Simulation summary

Within r2SCAN+rVV10, the reaction O-H* + AlCl3 → O-AlCl2* + HCl (first ligand exchange) on α-cristobalite SiO2(101) with 4.9 Q3 silanols (single Si-OH) per nm² (in-plane supercell area 1.63 nm²) (remark: this method missed its lab check on barriers; a lower path may exist) is found to have an activation barrier (from the adsorbed state) of 0.60 eV, a transition-state energy (relative to the separated reactants) of -1.11 eV, a reverse barrier (from the adsorbed products) of 0.58 eV and an overall barrier (largest rise from any state to a later one, desorption included) of 0.60 eV.
Within rev-vdW-DF2//r2SCAN+rVV10, the reaction AsH3(g) → AsH2* + H* (dissociative adsorption; AsH2 goes to the Si adatom and H to the Si rest atom) at an adatom and the nearest rest atom (bare Si and bare Si) on clean silicon (111) surface with a 2×2 array of adatoms (in-plane supercell area 1.54 nm²) (remark: r2SCAN+rVV10 missed its lab check on barriers) is found to have an activation barrier (from the adsorbed state) of 0.06 eV, a transition-state energy (relative to the separated reactants) of -0.17 eV and a reverse barrier of 1.71 eV.